At the transition-state theory on r²SCAN+rVV10 level, the reaction [CH3O3S]* + Ru(tmm)(CO)3 → [CH3O3S]Ru(tmm)(CO)2* + CO (Ru(tmm)(CO)3 = tricarbonyl(trimethylenemethane)ruthenium) at a full inhibitor layer of methanesulfonic acid (bound by MeSO3H → CH3SO3* + ½ H2; 5.4 per nm²), less one molecule per cell, on clean copper (111) surface (1.48 nm² slab cell, gas phase at 10 Pa) (remark: not checked against measurements; the reference layer relaxed to a lower form; with estimated vibrations) shows a log10 k in s⁻¹ for the product desorption step at 250 °C of 11.1 and a log10 of the reaction probability per impingement at T = 250 °C of -16.3.
At the DFT (r2SCAN) level, Ni2In3 (space group P-3m1) (remark: not checked against measurements) shows an open-sheet share of the Fermi surface area of 72 %, a relative Fermi surface area of closed hole-like pockets of 18 % and a S_e,closed/S_FS (area ratio, closed electron pockets to total Fermi surface) of 11 %.
At the DFT (r2SCAN) level, a-InGaZnO (In:Ga:Zn = 10:1:1) with one O atom replaced by N (averaged across sites) (remark: a learned potential made the glass; not checked against measurements, and a related check on crystals missed; a single hole may be bound too weakly) shows a (+1/0) defect level below the bottom of the conduction band of 0.42 eV, a (0/-1) defect level below the bottom of the conduction band of 0.12 eV, a (+1/0) defect level above the top of the valence band of 0.62 eV and a (0/-1) defect level above the top of the valence band of 0.91 eV.
At the RPBE + dilute-defect thermodynamics level, an Al vacancy in trigonal Pt2Al3 (space group P-3m1) (Wyckoff site with 1 equivalent positions per conventional cell, oriented site-symmetry symbol -3m.) (remark: the same calculation in r2SCAN missed its lab check on diffusion in compounds) shows an apparent activation energy of defect formation at 300 °C in the perfectly stoichiometric compound of 1.46 eV, an effective formation energy at 300 °C with 0.2 at.% excess Al of 2.11 eV and an effective formation energy at 300 °C with 0.2 at.% excess Pt of 0.55 eV.
According to DFT (r2SCAN), Cl trapped at a vacancy of Pt in PtAl2 (space group Fm-3m) (Cl next to 8 Al) (remark: rough, from a coarse k-mesh) has a relaxation volume ΔV_rel of 14.6 Å^3.
According to r²SCAN-D4//ωB97X-D3(BJ), the gas-phase dissociative ionization e⁻ + Ru(CO)4(SMe2) → Ru(CO)4 + Me2S⁺ + 2 e⁻ (remark: not checked against measurements) has a thermodynamic threshold energy at 0 K of 9.56 eV.
According to DFT (r2SCAN), grain-boundary Al in fcc Rh, S11 (113)[1-10] symmetric tilt boundary (segregation site: most open Rh, boundary area per solute atom = 0.84 nm²) (remark: this method missed its lab check) has a segregation energy ΔE_seg from a bulk Rh substitutional site (negative if bound) of 0.02 eV.
At the DFT (r2SCAN) level, an interstitial O2 molecule in amorphous In-Zn oxide (In:Zn = 1:1) (charge -1, as a superoxide ion, with O bonded to In at 2.27 Å, and O bonded to Zn at 2.13 Å, Zn at 2.19 Å) (remark: a learned potential made the glass) shows an O–O bond length of 1.321 Å, a largest harmonic vibrational wavenumber with only the defect atoms free to move of 1177 1/cm and an average net Bader charge on that O of -0.41 e.
According to r²SCAN+rVV10, one CH4 molecule in amorphous carbon-doped silicon oxide (SiCOH) with a methyl/Si molar ratio of one third (represented by Si30C10O55H30) (saddle point at one cell's diffusion bottleneck, centred 1.27 Å from the closest atom of the pristine glass, with a shortest contact of 2.01 Å (H–H)) (remark: the glass is a bond-switching model) has a highest harmonic vibrational wavenumber of the guest in the rigid glass of 3180 1/cm, a harmonic wavenumber ν̃ of the 2nd highest guest mode in a rigid glass matrix of 3170 1/cm, a harmonic wavenumber ν̃ of the 3rd highest guest mode in a rigid glass matrix of 3140 1/cm, a 4th highest harmonic frequency from the guest-only partial Hessian of 3030 1/cm, a 5th highest harmonic frequency from the guest-only partial Hessian of 1550 1/cm and a 6th highest harmonic frequency from the guest-only partial Hessian of 1540 1/cm.
At the PBEsol on HSE06 geometries level, C on N's site next to P on Si's site in β-Si3N4 (space group P63/m) (charge -1, spin 1/2, on the N site with 3 Si at a mean 1.74 Å, about Cs symmetry, nucleus: P with 1 C at 1.71 Å and 3 N at 1.73 to 1.82 Å, part of the defect and with the most spin) (remark: this charge is never the stable one; the isotropic part lacks core polarization; in a test radical the isotropic part was over 25% off the all-electron value) shows a ³¹P Fermi contact hyperfine constant of 2671 MHz and an axial hyperfine parameter b of phosphorus-31 (with A∥ = a + 2b) of 91.6 MHz.
According to PBEsol on HSE06 geometries, a Cl dopant on a C site in 4H-SiC (4H polytype, charge +2, spin 1/2, on the hexagonal site of C, about Cs symmetry, nucleus: Si with 4 C at 1.89 to 1.91 Å and 1 Si at 2.63 Å, 2.63 Å from the atom with the most spin) has a Voronoi spin population of the atom of 0.044 electrons.
According to r²SCAN+rVV10, P21/c monoclinic Hf0.5Zr0.5O2 with cation-site La (12.5%) and anion-site F (6.25%) (fully relaxed Hf14Zr14La4O60F4 supercell, one special quasi-random structure) (remark: not checked against measurements) has an energy above the polar orthorhombic phase (Pca2_1) of -13.8 meV per formula unit.
According to HSE06 on r²SCAN geometries, an In atom (bonded to 6 O at 2.08 to 2.36 Å) in amorphous InGaO_x (In/Ga = 1/2) (defect-free, melt-quenched sample 1) (remark: such values missed their lab check, which had only other elements; a learned potential made the glass; the sign means little, as η is near 1) has a ¹¹⁵In quadrupolar coupling constant C_Q of -234 MHz.
At the harmonic transition-state theory on RPBE//rev-vdW-DF2 level, the surface reaction Ir(CH3C(O)CHC(CH2)O)(ads) → Ir(ads) + CH3C(O)CHC(CH2)O(ads) on IrAl(110), Al/Ir-terminated (remark: an earlier saddle may be higher; the saddle is mainly another motion than the bond's breaking) shows a base-10 logarithm of the forward reaction rate constant in s⁻¹ at 200 °C of 3.2, a base-10 logarithm of the forward reaction rate constant in s⁻¹ at 300 °C of 5.1, a base-10 logarithm of the forward reaction rate constant in s⁻¹ at 400 °C of 6.4 and a log10 k_b (s⁻¹ per site, unit coverages) at 300 °C of 4.3.
According to rev-vdW-DF2, atomic H adsorbed on Mo(110) (remark: this method missed its lab check) has a formation energy with H2(g) as the reference state of -0.70 eV.
At the LDA on rescaled PBEsol geometries level, the step edge parallel to [1-10] between (110) terraces of cubic NiAl (space group Pm-3m) (single-height step on vicinal (2 2 -1) with 5.7 Å wide terraces, no reconstruction, PBEsol lowest-energy edge at midpoint chemical potentials, minimum coordination number 7 at Al, 0.5 extra Al atoms per repeat unit with respect to the bulk and terraces) (remark: the same calculation in r2SCAN+rVV10 missed its lab check) shows a step formation energy per period at chemical potentials midway between the elemental limits of 478 meV, a ledge energy per unit length at the centre of the chemical potential window set by the pure elements of 119.1 meV/Å, a ledge energy per edge period in equilibrium with a pure nickel reservoir of 833 meV and a ledge energy per edge period in equilibrium with a pure aluminum reservoir of 123 meV.